Simulation summary

[r²SCAN] YCoCu (Imma): G-modulus = 38 GPa, Young's modulus = 100 GPa
[r²SCAN] tetragonal AgBaFSe (P4/nmm): G-modulus = 24 GPa, Young's modulus = 63 GPa
[r²SCAN] orthorhombic Ge3Ti2 (Cmce): G-modulus = 60 GPa, Young's modulus = 153 GPa
[r²SCAN] orthorhombic O4SnTi (Cmm2): G-modulus = 102 GPa, Young's modulus = 259 GPa
[r2SCAN+rVV10] calcite-type BInO3: G-modulus = 78 GPa, Young's modulus = 205 GPa
[r²SCAN] HfTi5C5 (C2/m): G-modulus = 163 GPa, Young's modulus = 393 GPa
[r²SCAN] orthorhombic Ba4In2Se5Te2 (Imm2): G-modulus = 11 GPa, Young's modulus = 28 GPa
[r2SCAN+U] rhombohedral C2CrLiO6 (R-3): G-modulus = 55 GPa, Young's modulus = 135 GPa
[r²SCAN] Y2TiN3 (I4/mmm): G-modulus = 137 GPa, Young's modulus = 327 GPa
[r²SCAN] Rh2Si (Pnma): G-modulus = 80 GPa, Young's modulus = 217 GPa
[r²SCAN] Hf3TiIn2C2 (P3m1): G-modulus = 101 GPa, Young's modulus = 244 GPa
[r²SCAN] BiAl2S4 (P4/nnc): G-modulus = 21 GPa, Young's modulus = 50 GPa
[r²SCAN] tetragonal AgN2P (I-42d): G-modulus = 89 GPa, Young's modulus = 231 GPa
[r²SCAN] orthorhombic CdLu2O4 (Pnma): G-modulus = 46 GPa, Young's modulus = 116 GPa
[r²SCAN] orthorhombic PPtSc (Pnma): G-modulus = 69 GPa, Young's modulus = 179 GPa
[r²SCAN] monoclinic Ba6Pt2Zn (C2/m): G-modulus = 5 GPa, Young's modulus = 12 GPa